{"formula": "L12 ZrIr3", "xc": "DFT-LDA", "lowest zone-center optical phonon frequency (negative if imaginary) [cm^-1]": 144.7}